[r2SCAN+rVV10//rev-vdW-DF2] splitting of chemisorbed CHNH into adsorbed CNH and a hydrogen adatom on Si-terminated C54-type TiSi2(111) (remark: the same calculation in rev-vdW-DF2 missed its lab check): activation barrier relative to the adsorbed reactant = 1.61 eV